Calculated properties

- melt-quenched amorphous InGaZnO$_4$ (quench rate 3 K/ps), O atom (bonded to 2 In and 2 Zn at 1.97 to 2.19 Å), defect-free, quenched sample 7: HSE06 on r²SCAN geometries (remark: such values missed their lab check; a learned potential made the glass) quadrupole coupling C_Q of ¹⁷O 2.87 MHz